harmonic transition-state theory on rev-vdW-DF2 gives the reaction CH3OH* → CH3* + OH* on Ru(10-15) precovered with 1.2 dmbd per nm² (1.69 nm² cell, dmbd: 2,3-dimethylbutadiene) (remark: this method missed its lab check on clean surfaces' barriers) a log10 of the rate constant of the forward reaction in s⁻¹ at 200 °C of 0.6, a log10 of the rate constant of the forward reaction in s⁻¹ at 300 °C of 2.8, a log10 of the rate constant of the forward reaction in s⁻¹ at 400 °C of 4.3, a log10 of the backward rate constant in site⁻¹ s⁻¹ at 300 °C and unit coverages of -11.1 and a log10 of the reactive sticking probability at 300 °C, assuming no blocking by the layer of -5.4.

harmonic transition-state theory on rev-vdW-DF2 gives MoCl5* → MoCl4* + Cl* on Si-terminated Mo3Si(110) with 8.9 Si/nm² preadsorbed (surface cell area 1.35 nm²) (remark: this method missed its lab check on clean surfaces' barriers; it may split as it lands; further bonds break past the saddle) a log10 of the rate constant of the forward reaction in s⁻¹ at 200 °C of 8.6, a log10 of the rate constant of the forward reaction in s⁻¹ at 300 °C of 9.3 and a log10 of the rate constant of the forward reaction in s⁻¹ at 400 °C of 9.7.

harmonic transition-state theory on RPBE//rev-vdW-DF2 gives CH3N(CH2)CHCH(ads) → CH3N(CH)CHCH(ads) + H(ads) on CoSi2(110) with mixed Co/Si termination a log10 of the rate constant of the forward reaction in s⁻¹ at 200 °C of 12.3, a log10 of the rate constant of the forward reaction in s⁻¹ at 300 °C of 12.6, a log10 of the rate constant of the forward reaction in s⁻¹ at 400 °C of 12.9 and a log10 of the backward rate constant in site⁻¹ s⁻¹ at 300 °C and unit coverages of 8.7.

harmonic transition-state theory on RPBE//rev-vdW-DF2 predicts that the reaction Ir(C2H4)2(acac)* → Ir(CH3C(O)CC(CH3)O)(C2H4)2* + H* on Ir(111) precovered with 7.4 Si per nm² (1.61 nm² cell, acac: acetylacetonate) (remark: may be too fast, as any rise to the separated fragments isn't counted) has a log10 of the rate constant of the forward reaction in s⁻¹ at 200 °C of -0.2, a log10 of the rate constant of the forward reaction in s⁻¹ at 300 °C of 2.0, a log10 of the rate constant of the forward reaction in s⁻¹ at 400 °C of 3.6 and a log₁₀ of the surface reaction probability per collision from the gas phase at 300 °C of -7.7.

harmonic transition-state theory on RPBE//rev-vdW-DF2 predicts that the decomposition of surface-bound PF2O to surface-bound PFO and fluorine adatom on Co(0001) has a log10 of the rate constant of the forward reaction in s⁻¹ at 200 °C of 2.5, a log10 of the rate constant of the forward reaction in s⁻¹ at 300 °C of 4.5, a log10 of the rate constant of the forward reaction in s⁻¹ at 400 °C of 5.8 and a log10 of the backward rate constant in site⁻¹ s⁻¹ at 300 °C and unit coverages of 7.4.

harmonic transition-state theory on RPBE//rev-vdW-DF2 predicts that CH2CH* → C2H2* + H* on the Si/Ti-terminated C54-TiSi2(131) surface (lattice parameters a < b < c) has a log10 of the rate constant of the forward reaction in s⁻¹ at 200 °C of 5.4, a log10 of the rate constant of the forward reaction in s⁻¹ at 300 °C of 6.7, a log10 of the rate constant of the forward reaction in s⁻¹ at 400 °C of 7.6 and a log10 of the backward rate constant in site⁻¹ s⁻¹ at 300 °C and unit coverages of 7.6.

harmonic transition-state theory on optB88-vdW//rev-vdW-DF2 gives the reaction Ru(acac)2* + H* → Ru(acac)* + Hacac* on Al/Ru-terminated RuAl(110) (Hacac: acetylacetone (enol), acac: acetylacetonate) (remark: the same calculation in rev-vdW-DF2 missed its lab check on barriers; the saddle is only one stage's, and another may be higher; DFT didn't follow the whole path) a log10 of the forward reaction rate per site in s⁻¹ at unit coverages and 200 °C of -11.2, a log10 of the forward reaction rate per site in s⁻¹ at unit coverages and 300 °C of -6.9, a log10 of the forward reaction rate per site in s⁻¹ at unit coverages and 400 °C of -3.9 and a log10 of the backward rate constant in site⁻¹ s⁻¹ at 300 °C and unit coverages of -1.8.

harmonic transition-state theory on r2SCAN+rVV10//rev-vdW-DF2 gives surface Si3H8 splitting into SiH3SiH2 and SiH3, all adsorbed, on Ni/Si-terminated NiSi(111) precovered with 1.9 acac per nm² (1.54 nm² cell, acac: acetylacetonate) (remark: the same calculation in rev-vdW-DF2 missed its lab check on clean surfaces' barriers; an adsorbed state may be short-lived; the surface itself rearranges; only an estimate, as no saddle converged) a log10 of the rate constant of the forward reaction in s⁻¹ at 200 °C of 5.7, a log10 of the rate constant of the forward reaction in s⁻¹ at 300 °C of 6.5 and a log10 of the rate constant of the forward reaction in s⁻¹ at 400 °C of 7.1.

harmonic transition-state theory on RPBE//rev-vdW-DF2 gives the reaction SiH3Cl* → SiH3* + Cl* on Si-terminated IrSi(011) (axes b < a < c) precovered with 7.6 Si per nm² (1.57 nm² cell) (remark: the reactant is unbound in this method, so this means little) a log10 of the rate constant of the forward reaction in s⁻¹ at 200 °C of 4.6, a log10 of the rate constant of the forward reaction in s⁻¹ at 300 °C of 5.9 and a log10 of the rate constant of the forward reaction in s⁻¹ at 400 °C of 6.8.

harmonic transition-state theory on r2SCAN+rVV10//rev-vdW-DF2 predicts that AlH(CH3)2* → Al(CH3)2* + H* on Al/Ni-terminated NiAl(110) with 5.3 preadsorbed CH3 per nm² (surface cell area 0.94 nm²) (remark: the same calculation in rev-vdW-DF2 missed its lab check on clean surfaces' barriers) has a log10 of the rate constant of the forward reaction in s⁻¹ at 200 °C of 10.7, a log10 of the rate constant of the forward reaction in s⁻¹ at 300 °C of 11.2, a log10 of the rate constant of the forward reaction in s⁻¹ at 400 °C of 11.5, a log10 of the backward rate constant in site⁻¹ s⁻¹ at 300 °C and unit coverages of 10.0 and a log10 of the reactive sticking probability at 300 °C, assuming no blocking by the layer of 0.0.

harmonic transition-state theory on rev-vdW-DF2 gives the reaction SiClF3* → SiF3* + Cl* on Si-terminated tetragonal WSi2(112) precovered with 9.6 F per nm² (1.24 nm² cell) (remark: this method missed its lab check on clean surfaces' barriers; the surface itself rearranges; the barrier may be too high, as the path starts above the reactants' lowest state; the layer rearranges into a higher form than its reference, and a lower one may exist; may include a further rebuilding of the surface) a log10 of the rate constant of the forward reaction in s⁻¹ at 200 °C of -12.4, a log10 of the rate constant of the forward reaction in s⁻¹ at 300 °C of -8.2 and a log10 of the rate constant of the forward reaction in s⁻¹ at 400 °C of -5.2.

harmonic transition-state theory on r2SCAN+rVV10//rev-vdW-DF2 predicts that the reaction SiICH3* → CH3* + SiI* on Si-terminated HfSi(210) (axes b < c < a) (remark: the same calculation in rev-vdW-DF2 missed its lab check on barriers) has a log10 of the rate constant of the forward reaction in s⁻¹ at 200 °C of -2.4, a log10 of the rate constant of the forward reaction in s⁻¹ at 300 °C of 0.3, a log10 of the rate constant of the forward reaction in s⁻¹ at 400 °C of 2.2 and a log10 of the backward rate constant in site⁻¹ s⁻¹ at 300 °C and unit coverages of 7.7.

harmonic transition-state theory on optB88-vdW//rev-vdW-DF2 predicts that the reaction Rh(cod)(Cp)* + H* → Rh(cod)* + CpH* on Rh(211) precovered with 11.2 H per nm² (1.78 nm² cell, cod: 1,5-cyclooctadiene) (remark: the same calculation in rev-vdW-DF2 missed its lab check on clean surfaces' barriers; an adsorbate's ring lies on the surface, and has nearly left its metal; the barrier may be too high, as the path starts above the reactants' lowest state; the barrier may be too low, as DFT didn't follow the whole path; DFT didn't follow the whole path; may be too fast, as any rise to the separated fragments isn't counted) has a log10 of the forward reaction rate per site in s⁻¹ at unit coverages and 200 °C of -4.7, a log10 of the forward reaction rate per site in s⁻¹ at unit coverages and 300 °C of -1.7 and a log10 of the forward reaction rate per site in s⁻¹ at unit coverages and 400 °C of 0.5.

harmonic transition-state theory on RPBE//rev-vdW-DF2 predicts that the reaction Al(C2H5)(dmap)* → Al(dmap)* + C2H5* on Al/Cu-terminated η2-CuAl(001) (axes b < c < a) (dmap: 1-dimethylamino-2-propoxide) has a log10 of the rate constant of the forward reaction in s⁻¹ at 200 °C of 3.0, a log10 of the rate constant of the forward reaction in s⁻¹ at 300 °C of 4.7, a log10 of the rate constant of the forward reaction in s⁻¹ at 400 °C of 5.8 and a log10 of the backward rate constant in site⁻¹ s⁻¹ at 300 °C and unit coverages of 2.7.

harmonic transition-state theory on rev-vdW-DF2 predicts that the reaction HfH(NH2)(Cp)* → HfH(NH2)* + (Cp)* on Hf/N-terminated HfN(100) (remark: this method missed its lab check on barriers; a much lower path may exist; DFT didn't follow the whole path) has a log10 of the rate constant of the forward reaction in s⁻¹ at 200 °C of -3.1, a log10 of the rate constant of the forward reaction in s⁻¹ at 300 °C of -0.2, a log10 of the rate constant of the forward reaction in s⁻¹ at 400 °C of 1.7 and a log10 of the backward rate constant in site⁻¹ s⁻¹ at 300 °C and unit coverages of 6.7.

harmonic transition-state theory on RPBE//rev-vdW-DF2 gives the SiH3Cl* → SiH3* + Cl* step on CsCl-type RuSi(110) with Ru/Si termination and a tmm precoverage of 2.1 nm⁻² (0.97 nm² cell, tmm: trimethylenemethane) (remark: it may split as it lands; the barrier may be too high, as the path starts above the reactants' lowest state; the path may rise further; only an estimate, as no saddle converged) a log10 of the rate constant of the forward reaction in s⁻¹ at 200 °C of 3.9, a log10 of the rate constant of the forward reaction in s⁻¹ at 300 °C of 5.4 and a log10 of the rate constant of the forward reaction in s⁻¹ at 400 °C of 6.5.

harmonic transition-state theory on optB88-vdW//rev-vdW-DF2 predicts that the reaction HCOOH* → CHOH* + O* on Mo(321) precovered with 1.2 C6H6 per nm² (1.67 nm² cell) (remark: the same calculation in rev-vdW-DF2 missed its lab check on clean surfaces' barriers) has a log10 of the rate constant of the forward reaction in s⁻¹ at 200 °C of 8.0, a log10 of the rate constant of the forward reaction in s⁻¹ at 300 °C of 8.9, a log10 of the rate constant of the forward reaction in s⁻¹ at 400 °C of 9.4 and a log10 of the backward rate constant in site⁻¹ s⁻¹ at 300 °C and unit coverages of -2.2.

harmonic transition-state theory on optB88-vdW//rev-vdW-DF2 predicts that the reaction Pt(CH2CHCH2)2* → Pt(CH2CHCH2)* + CH2CHCH2* on Si-terminated PtSi(011) (axes b < a < c) precovered with 5.7 Cl per nm² (surface cell area 1.58 nm²) (remark: the same calculation in rev-vdW-DF2 missed its lab check on clean surfaces' barriers; the saddle is mainly another motion than the bond's breaking; may be too fast, as any rise to the separated fragments isn't counted) has a log10 of the rate constant of the forward reaction in s⁻¹ at 200 °C of 9.9, a log10 of the rate constant of the forward reaction in s⁻¹ at 300 °C of 10.5, a log10 of the rate constant of the forward reaction in s⁻¹ at 400 °C of 10.9 and a log10 of the reactive sticking probability at 300 °C, assuming no blocking by the layer of -2.3.

harmonic transition-state theory on RPBE//rev-vdW-DF2 predicts that the reaction Ni(tmeda)(C2H4)Cl* → Ni(tmeda)Cl* + C2H4* on Al-terminated Ni2Al3(10-11) (tmeda: tetramethylethylenediamine) (remark: the saddle has no imaginary mode on a rigid slab) has a log10 of the rate constant of the forward reaction in s⁻¹ at 200 °C of 12.5, a log10 of the rate constant of the forward reaction in s⁻¹ at 300 °C of 12.5, a log10 of the rate constant of the forward reaction in s⁻¹ at 400 °C of 12.5 and a log10 of the backward rate constant in site⁻¹ s⁻¹ at 300 °C and unit coverages of -2.5.

harmonic transition-state theory on optB88-vdW//rev-vdW-DF2 predicts that the conversion of Ta(NH2)Br5* to Ta(HBr)(NH)Br4* on N-terminated ε-TaN(10-11) (remark: the same calculation in rev-vdW-DF2 missed its lab check on barriers; only an estimate, as no saddle converged) has a log10 of the rate constant of the forward reaction in s⁻¹ at 200 °C of -0.4, a log10 of the rate constant of the forward reaction in s⁻¹ at 300 °C of 2.1 and a log10 of the rate constant of the forward reaction in s⁻¹ at 400 °C of 3.8.

harmonic transition-state theory on optB88-vdW//rev-vdW-DF2 gives hydrogen loss from adsorbed cyclo[CCH2CHCHCHCH2CH2CH] forming cyclo[CCHCH2CH2CHCHCHCH]* and H* on Al/Cu-terminated θ-CuAl2(101) (remark: the same calculation in rev-vdW-DF2 missed its lab check on barriers) a log10 of the rate constant of the forward reaction in s⁻¹ at 200 °C of 2.2, a log10 of the rate constant of the forward reaction in s⁻¹ at 300 °C of 4.1, a log10 of the rate constant of the forward reaction in s⁻¹ at 400 °C of 5.4 and a log10 of the backward rate constant in site⁻¹ s⁻¹ at 300 °C and unit coverages of 4.9.

harmonic transition-state theory on RPBE//rev-vdW-DF2 predicts that ZrF3* → ZrF2* + F* on D0₂₃-ZrAl3(110), Al-terminated has a log10 of the rate constant of the forward reaction in s⁻¹ at 200 °C of 6.5, a log10 of the rate constant of the forward reaction in s⁻¹ at 300 °C of 7.7, a log10 of the rate constant of the forward reaction in s⁻¹ at 400 °C of 8.5 and a log10 of the backward rate constant in site⁻¹ s⁻¹ at 300 °C and unit coverages of 6.9.